Computed values

[PET-OMAD-S (machine-learned potential)] HfZrO4 (HZO) in I41/a: ΔE_mix vs. P42/nmc HfO2 and P42/nmc ZrO2 = 0.440 meV atom⁻¹